With r2SCAN, we obtain for Hf1 Mn1 S6 Sc2 (R3) a square root of the c-axis mean-square displacement (MSD) of S at 298 K of 0.094 Å and an rms displacement of S perpendicular to c at 298 K of 0.090 Å.

Calculations on AgZnRhF6 (P-31c) with r2SCAN yield a square root of the c-axis mean-square displacement (MSD) of F at 298 K of 0.155 Å and an rms displacement of F perpendicular to c at 298 K of 0.131 Å.